Computed values

clean NiSi(010) (Pnma setting, b the shortest axis), surface Ni atom (bonded to H and 4 Si, and to B of the adsorbate; 0.2 Å above the adsorbate-free surface's top heavy atom) beside intact adsorbed BH3, coverage = 0.89/nm2; PBEsol ΔSCF on r²SCAN+rVV10 geometries (remark: its lab check passed, but had no case like this; the thin slab distorts; the surface is metastable, as it has a lower form; its calibration, in a metal, may not carry over); Ni 2p3/2 core-level binding energy relative to EF (calibrated against one experimental peak): 853.05 eV
bare Ni(111), surface Ni atom (bonded to 9 Ni, and to S of the adsorbate; 0.1 Å above the adsorbate-free surface's top heavy atom; one of 2 alike) beside reacted EtSH (split into C2H5S (on Ni) and H (on Ni)), coverage 1.20 per nm²; RPBE ΔSCF on r²SCAN+rVV10 geometries (remark: its lab check passed, but had no case like this; its calibration, in a metal, may not carry over; other products may be lower; about the mean of a spin-split line); Ni 2p3/2 core-level binding energy relative to EF (calibrated against one experimental peak): 852.03 eV